{"formula": "cubic MnV", "sg": "Pm-3m, cubic", "case": "(211) surface", "xc": "r2SCAN", "surface formation energy [J/m^2]": 2.45}
{"formula": "Ba2GaN", "sg": "Cmcm", "case": "(001) surface", "xc": "r2SCAN", "remark": "perhaps lowered by a distortion", "surface formation energy [J/m^2]": 0.17}
{"formula": "hexagonal AlC3Ta4", "sg": "P6_3/mmc, hexagonal", "case": "(0001) surface", "xc": "r2SCAN", "surface formation energy [J/m^2]": 2.38}
{"formula": "rhombohedral ordered GeTe0.875Se0.125", "sg": "R3m, rhombohedral", "case": "(01-15) surface", "xc": "r²SCAN+rVV10", "surface formation energy [J/m^2]": 0.37}
{"formula": "tetragonal Ru2YZr", "sg": "P4/mmm, tetragonal", "case": "(212) surface", "xc": "r2SCAN", "surface formation energy [J/m^2]": 2.11}
{"formula": "orthorhombic Ba2GaTe5Y", "sg": "Cmc2_1, orthorhombic", "case": "(010) surface", "xc": "r2SCAN", "surface formation energy [J/m^2]": 0.33}
{"formula": "triclinic Al8FeIn3Sb12", "sg": "P1, triclinic", "case": "(101) surface", "xc": "r²SCAN+rVV10", "surface formation energy [J/m^2]": 0.70}
{"formula": "trigonal CoZr3", "sg": "P-3m1, trigonal", "case": "(0001) surface", "xc": "r2SCAN", "surface formation energy [J/m^2]": 1.47}